- Gadox (Gd2O2S): r2SCAN meta-GGA square root of the per-axis mean-square displacement (MSD) of Gd at 298 K 0.063 Å, square root of the per-axis mean-square displacement (MSD) of O at 298 K 0.075 Å, square root of the per-axis mean-square displacement (MSD) of S at 298 K 0.075 Å
- Mg14NiVO16 in No. 123, at T = 300 K: r2SCAN+U κ_lat 33 W m-1 K-1, isotopically pure κph 35 W m-1 K-1, lattice contribution to the thermal conductivity with 100 nm grains 14 W m-1 K-1, thermal diffusivity due to phonons 10 mm²/s, constant-volume heat capacity 3.30 MJ/(m³ K), heat-capacity-weighted anharmonic phonon linewidth as a percentage of frequency 0.73
- NiSiO3 in C2/c: r2SCAN+U E_hull 22 meV per atom, crystallographic density Dx 4.17 g/cm3
- Ag2BiScSe4 in No. 10: r2SCAN with spin–orbit coupling (remark: The undoped crystal's own electrons and holes change the coefficient by 10 μV/K or more up to 10¹⁸ per cm³ at 600 K and up to 10¹⁹ at 900 K, and the second set's often at heavier doping and lower temperature too. Those values hang on the gap, and on giving electrons and holes the same relaxation time. r2SCAN usually makes a gap too narrow. HSE06 gives these bands a gap of 0.70 eV) intrinsic Seebeck coefficient at 300 K with DOS scattering 227 μV/K, intrinsic Seebeck coefficient at 600 K with DOS scattering 268 μV/K, intrinsic Seebeck coefficient at 900 K with DOS scattering 208 μV/K
- BaIn2O4 in No. 14, hole carriers: r2SCAN with spin–orbit coupling absolute Seebeck coefficient S(T = 900 K) at doping level N = 1e+18 cm⁻³ 720 μV/K, absolute Seebeck coefficient S(T = 900 K) at doping level N = 1e+19 cm⁻³ 522 μV/K, absolute Seebeck coefficient S(T = 900 K) at doping level N = 1e+20 cm⁻³ 323 μV/K, absolute Seebeck coefficient S(T = 900 K) at doping level N = 1e+21 cm⁻³ 121 μV/K
- LiPr2(CN2)2F3 in No. 15: HSE06 hybrid DFT high-frequency dielectric constant 3.51, optical index n 1.87, linear birefringence 0.391, normal-incidence reflectivity from ε∞ 0.092, electronic polarizability volume 16.1 Å³ per formula unit
- Ag2SnTeS2 in No. 36: HSE06 with spin–orbit coupling intrinsic Seebeck coefficient along the a axis at 600 K -713 μV/K, intrinsic Seebeck coefficient along the a axis at 900 K -476 μV/K, thermoelectric power of the undoped crystal parallel to the b axis at 600 K -510 μV/K, thermoelectric power of the undoped crystal parallel to the b axis at 900 K -352 μV/K, intrinsic Seebeck coefficient along the c axis at 600 K -610 μV/K, intrinsic Seebeck coefficient along the c axis at 900 K -384 μV/K
- ordered Sr0.75Ca0.25Se in No. 65: r2SCAN+rVV10 enthalpy of formation -2.36 eV atom⁻¹